Crystal	Space group	Case	Functional	Remark	Result
hydroxylated monoclinic HfO2(-111), with 2.3 terminal OH and 2.3 bridging OH per nm²	-	band of the symmetric Hf-O stretch of O bonded to two Hf and Mo (mixed with the antisymmetric Mo-F stretch of F bonded to Hf and Mo; Hf-O stretch of OH bonded to two Hf; one mode per cell) at the reacting site before the step O-MoF5* + H2O → O-MoF4(OH)* + HF (earlier: MoF6 binds at O-H and loses F as HF), 1.3 nm² cell	rev-vdW-DF2	other bonds also changed, which the equation doesn't show	mean bond distance of the stretching bonds 2.168 Å
initially bare NbN(100), after replacing 2.6 N per nm² by O	-	0.78 nm² cell	r2SCAN+rVV10	a rebuilt layer, which a real surface needn't reach	mean Bader charge of added O bonded to 1 Nb -0.95 e; mean O-Nb bond length for added O bonded to 1 Nb 1.714 Å
transition state for conversion of SiF₃I and HI into SiF₂I₂ and HF by homogeneous vapor-phase protonolysis	-	singlet pathway	ωB97X-D3(BJ)	-	r(H–F) for the bond being formed 1.05 Å; Mayer bond order (MBO) of the H–F bond being formed 0.61
the reaction TaBr5* → TaBr4* + Br* on Al-terminated Al3Ta(110) precovered with 3.6 CH3CH(CH2)CH3 per nm²	-	1.4 nm² cell	rev-vdW-DF2	this method missed its lab check on clean surfaces' barriers; the layer rearranges into a higher form than its reference, and a lower one may exist; it binds differently on the clean surface	change in apparent activation energy relative to the clean surface, both measured from the gas phase 2.30 eV
gaseous SF	-	name: sulfur monofluoride	binary-encounter-Bethe (BEB) theory on G0W0 levels//ωB97X-D3(BJ)	not checked against measurements	total cross section for ionization by electron impact at 100 eV 4.48 Å²; total cross section for ionization by electron impact at 200 eV 3.70 Å²; total cross section for ionization by electron impact at 500 eV 2.26 Å²; total cross section for ionization by electron impact at 1000 eV 1.39 Å²
gas-phase dissociative ionization e⁻ + Y(NEtMe)2(OH) → Y(NEtMe)2⁺ (rearranged) + OH + 2 e⁻	-	-	B2GP-PLYP-D3(BJ)//ωB97X-D3(BJ)	not checked against measurements	thermochemical threshold at 0 K 10.21 eV
O vacancy in amorphous In–Mg–O with a cation ratio In:Mg of 5:1	-	averaged over 10 sites whose O site has 3 In and 1 Mg neighbours, Fermi energy at the CBM, μ taken from ½O₂	HSE06	a learned potential made the glass; not checked against measurements	energy of formation for charge state +2 2.39 eV
gaseous HfCl4(OMe2)	-	name: tetrachloro(dimethyl ether)hafnium	binary-encounter-Bethe (BEB) theory on G0W0 levels//ωB97X-D3(BJ)	not checked against measurements	total cross section for ionization by electron impact at 12 eV 0.248 Å²; total cross section for ionization by electron impact at 15 eV 3.35 Å²; total cross section for ionization by electron impact at 20 eV 9.31 Å²; total cross section for ionization by electron impact at 30 eV 17.5 Å²; total cross section for ionization by electron impact at 50 eV 24.0 Å²; total cross section for ionization by electron impact at 70 eV 25.3 Å²
aqueous-phase water attack that cleaves the Si-C bond of a low-k carbon-doped oxide model (the Si(OH)₃-CH₃ cluster)	-	etchant at 1 mol/L, no additional explicit waters, direct adduct-free path	ωB97M-V/C-PCM//B3LYP-D4	this method missed its lab check; the change with temperature is unreliable	per-bond log10 TST rate (rate in s⁻¹) in water alone at T = 80 °C -19.3; per-bond log10 TST rate (rate in s⁻¹) in water alone at T = 160 °C -14.3
unpassivated silicon (100) in the p(2×2) tilted-dimer structure	-	Mg atom (in C5H5Mg; bonded to 5 C, and to 2 Si of the surface) of the adsorbed product of the step MgCp2 → Mg(C5H5)* + C5H5*, coverage = 0.85/nm2	PBEsol ΔSCF on r2SCAN+rVV10 geometries	its lab check passed, but had no case like this; its calibration, in a metal, may not carry over; the product may have lower forms	BE(Mg 2p3/2) relative to E_vac of the surface prior to adsorption (single-line experimental calibration) 54.97 eV
amorphous SiO₂ with 4.1 F/nm²	-	ligand transfer F* + SOCl2 → Cl* + SOFCl, which hands Cl to a top Si atom (originally bonded to 3 O and 1 F), 1.45 nm² slab cell	transition-state theory on r2SCAN+rVV10	this method missed its lab check on barriers; one patch of a glass that a learned potential made; the surface is metastable, as it has a lower form	log10 r (r in s⁻¹ per free site) from the gas phase at 1 Torr, 150 °C -21.3; log10 r (r in s⁻¹ per free site) from the gas phase at 1 Torr, 250 °C -17.0; log10 r (r in s⁻¹ per free site) from the gas phase at 1 Torr, 350 °C -14.1; log10 k (k in s⁻¹) at 150 °C, starting from the adsorbed state -15.1; log10 k (k in s⁻¹) at 250 °C, starting from the adsorbed state -9.9; log10 k (k in s⁻¹) at 350 °C, starting from the adsorbed state -6.4
reaction NO* → N* + O* on Al/Cu-terminated η2-CuAl(001) (axes b < c < a)	-	-	r2SCAN+rVV10//rev-vdW-DF2	the same calculation in rev-vdW-DF2 missed its lab check	ETS − EIS, with the adsorbed reactant as initial state 0.20 eV
RuCl₂(CO)₂* → RuCl₂(CO)* + CO* on Al/Ru-terminated RuAl(110)	-	-	r2SCAN+rVV10//rev-vdW-DF2	the same calculation in rev-vdW-DF2 missed its lab check; an earlier saddle may be higher; the slab's lower magnetic state isn't used	ETS − EIS, with the adsorbed reactant as initial state 0.42 eV
IrCl(CO)₃ on O/Ir(111) at an O precoverage of 7.8 atoms/nm²	-	slab cell with a surface area of 1.03 nm²	optB88-vdW//rev-vdW-DF2	the same calculation in rev-vdW-DF2 missed its lab check on clean surfaces; it may split as it lands	ΔE_ads relative to the clean surface (positive = weaker adsorption) 1.36 eV
first intermediate in the cleavage of the Sn–O bond of the SnO₂ cluster model Sn(OH)₃-OSn(OH)₃ by HF in aqueous solution	-	6 further explicit waters, etchant at 1 mol/L, a path on which the metal first binds the new group; at this point: with the bond whole and a new group other than water on the metal	B3LYP-D4/C-PCM	-	interatomic distance r(Sn-O) for the bond to the departing group 2.124 Å; new Sn–F bond length 2.017 Å; ∠(new bond, bond to LG) 171 °
subsurface hydrogen occupying an interstitial position in Ru(10-11)	-	least strongly bound atom of the H adlayer (10.6 nm⁻², 7 per cell), lowest-energy site at a depth of up to 2.15 Å, other adatoms remaining on the surface	rev-vdW-DF2	this method missed its lab check on pure metals	relative energy vs. surface H 1.05 eV
amorphous InGaZnO4	-	In atom (with a share of the trapped electrons; neighbours O at 2.16, 2.18, 2.43 and 2.59 Å; nearest metal Ga at 2.75 Å; 1.73 Å from the defect) at an O vacancy with one H 4.0 Å away (charge -1; as H on metal; the missing O was bonded to 1 In, 1 Ga and 1 Zn; the metals nearest to the vacant site are Ga at 1.4 Å, In at 1.7 Å, Zn at 2.2 Å, Zn at 3.3 Å and In at 3.5 Å)	r2SCAN	such values missed their lab check, which had only other elements; a learned potential made the glass; metals trap two of the electrons, and in HSE06 such forms are almost never as stable as charge +1	quadrupole coupling constant C_Q of ¹¹⁵In -334 MHz; electric-field-gradient (EFG) asymmetry η 0.72
amorphous Ga-Zn oxide (Ga:Zn = 5:1)	-	O atom (bonded to 3 Ga; 2.66 Å from the defect) (the lower in coupling of 2 such) at an O vacancy holding two H (charge 0; as two H on metals; the missing O was bonded to 3 Ga; nearest metals Ga at 1.7 Å, Ga at 1.9 Å, Ga at 2.3 Å, Ga at 3.3 Å and Ga at 3.4 Å)	LAK on r2SCAN geometries	such values missed their lab check; a learned potential made the glass	oxygen-17 quadrupolar coupling C_Q 3.82 MHz
GaP	F-43m	Si on Ga's site at the Ga core of the 30° Shockley partial, Burgers vector 1/6⟨112⟩, line along ⟨110⟩, glide plane (111), core structure: glide set, with its core atoms paired along the line, one defect per 15.4 Å of line	r2SCAN	this method missed its lab check in Si; includes the potential of a charged line, which depends on the cell	defect–dislocation binding energy for q = +1, positive for attraction 0.68 eV
hexagonal La2O3	P-3m1	Al on La's site next to a vacancy of O, charge -2, spin 1, on the O site with 4 La at a mean 2.39 Å, about C1 symmetry, nucleus: La with 7 O at 2.32 to 2.73 Å, 6.76 Å from the atom with the most spin	DD-PBE0 on HSE06 geometries	the ground state is unsure; probably depends on the cell's size	net unpaired spin inside the atomic Voronoi polyhedron 0.008 electrons
a free-standing (100) film of 6 cation layers cut from α-PbO2-type (Pbcn) GeO2	-	indexed on a 4.3 × 5.3 × 4.8 Å cell, with 1 H2O taken up on each face per 25 Å² cell	r2SCAN+rVV10	not checked against measurements	layer-resolved ECoN averaged over both slab faces, cation layer 1 from the surface 5.2; layer-resolved ECoN averaged over both slab faces, cation layer 2 from the surface 5.9; layer-resolved ECoN averaged over both slab faces, cation layer 3 from the surface 6.0
4H-SiC	-	B–Sc defect pair (B_C–Sc_Si), 4H polytype, charge -1, spin 1/2, on the hexagonal site of C and the quasi-cubic site of Si, about Cs symmetry, nucleus: C with 4 Si at 1.86 to 1.90 Å, 2.82 Å from the atom with the most spin, mean of 2 alike	r2SCAN on HSE06 geometries	-	net unpaired spin inside the atomic Voronoi polyhedron 0.043 electrons
clean Pt(111)	-	ordered monolayer of the alkyne C20H38 (R-C≡CH → RCC* + ½ H2, R = octadecyl), Γ = 4.28 molecules nm⁻², 2/cell	rev-vdW-DF2	not checked against measurements; includes a rearrangement of the surface	monolayer formation energy per molecule from the uncoated substrate and the vapor (negative values favorable) -2.73 eV; SAM formation energy per area vs the unfunctionalized surface and gas-phase precursor (favorable when negative) -11.7 eV/nm²
individual Al adatom on Cu(110) at +1.5% (tensile) in-plane biaxial strain	-	-	transition-state theory on RPBE with r2SCAN+rVV10's prefactor	not checked against measurements; the prefactor is assumed, and may be tenfold off	site-exchange rate per path with a top-layer atom, 25 °C 3.8e+09 s⁻¹; site-exchange rate per path with a top-layer atom, 100 °C 1.5e+10 s⁻¹; site-exchange rate per path with a top-layer atom, 250 °C 7.1e+10 s⁻¹
the gas-phase protolysis Ti(CH3)Cl3 + HI → TiCl3I + CH4	-	-	PW6B95-D3(BJ)//ωB97X-D3(BJ)	the same calculation in ωB97M-V missed its lab check on transition metals' reaction enthalpies	H(products) − H(reactants) at 298 K -152.6 kJ mol⁻¹
amorphous mixed oxide of indium, gallium and zinc in the atomic proportions 2:1:3	-	O atom (bonded to 1 Ga and 4 Zn; 2.95 Å from the defect) at an O vacancy (charge +2; the missing O was bonded to 1 In, 1 Ga and 2 Zn; nearest metals Zn at 2.1 Å, Zn at 2.3 Å, In at 2.4 Å, Ga at 2.4 Å and Zn at 3.3 Å)	r2SCAN	such values missed their lab check; a learned potential made the glass	oxygen-17 quadrupolar coupling C_Q -1.37 MHz; electric-field-gradient (EFG) asymmetry η 0.80
amorphous Nb2O5	-	reaction Nb-O + CH3OH → Nb-OCH3 + H-O of one molecule with one Nb-O bond, at one 1.8 Å bond picked for a low product, with the attacked Nb bonded to 5 O, and the leaving O to 2 Nb at an angle of 142° to the bond	rev-vdW-DF2 on r2SCAN+rVV10 geometries	the same calculation in r2SCAN+rVV10 missed its lab check on reaction energies; a learned potential made the glass; other bonds change too; the search is unsure in glasses with a metal; the attacked bond doesn't fully break	energy change on reaction, starting from the free gas and the gas-free glass (negative when favoured) -0.73 eV
amorphous-phase GeSe₂	-	reaction Ge-Se + H2S → Ge-SH + H-Se of one molecule with one Ge-Se bond, molecular precursor state at one 94° Ge–Se–Ge bridge selected for a low transition state, bond to be broken 2.44 Å, 2 Se on the attacked Ge, 2 Ge on the leaving Se	r2SCAN+rVV10	a learned potential made the glass	atoms-in-molecules (AIM) charge on the Ge undergoing attack 0.71 e; Bader charge of the leaving selenium -0.54 e; Bader effective charge of the S atom originating from the molecule 0.04 e; atoms-in-molecules (AIM) net charge of the transferred hydrogen -0.02 e
amorphous HfO₂ on an amorphous InGa₃Zn₂O₈ substrate	-	added Si atom (bonded to 4 O at 1.62 to 1.66 Å; 3.0 Å into the amorphous InGa3Zn2O8 from the interface) at Si on Ga's site with added H (charge +2; 1.8 Å into the amorphous InGa3Zn2O8 from the interface) in a stack	PBEsol ΔSCF on HSE06 geometries	atoms' shifts narrowly missed their lab check; one small model of the interface; includes a wider rearrangement of the stack	Si 2p BE vs. amorphous InGa₃Zn₂O₈ VBM (calibrated to one measured line) 100.72 eV
beta-Ga2O3	C2/m	Si on Ga's site next to Zn on Ga's site, charge +1, spin 1/2, on the Ga site with 4 O at a mean 1.84 Å and the Ga site with 4 O at a mean 1.84 Å, about C1 symmetry, nucleus: Ga with 4 O at 1.82 to 1.87 Å, 3.26 Å from the atom with the most spin	HSE06	the sign means little, as η is near 1	CQ(⁶⁹Ga) 19.5 MHz; EFG asymmetry (Vxx − Vyy)/Vzz 0.96
dissociation of adsorbed Si₃H₈ into adsorbed SiH₃SiHSiH₃ and H on PF₃-precovered Co/Si-terminated CoSi(100) (4.3 PF₃/nm²)	-	slab cell with a surface area of 1.17 nm²	optB88-vdW//rev-vdW-DF2	the same calculation in rev-vdW-DF2 missed its lab check on clean surfaces' barriers; the clean surface's value is doubtful; further bonds break past the saddle	change in apparent activation energy relative to the clean surface, both measured from the gas phase 3.02 eV
rutile-type TiO₂ with 1 In and 1 Sb substituted on the Ti sublattice per 16-formula-unit cell	-	space group P1, fully optimized lattice, most stable atomic arrangement found	DD-PBE0 on r2SCAN+rVV10 geometries	not checked against measurements; the rutile cell can't hold a distortion that may lower it	calculated band gap Eg 3.11 eV